{"formula": "SnSi3Ge2C2", "sg": "Pm", "xc": "hybrid DFT (HSE06)", "remark": "doubtful: it includes the strain energy of another functional's geometry", "ΔE_mix vs. Pmm2 SnSi5C2 and Pmm2 SnGe5C2 [meV/atom]": 30.38}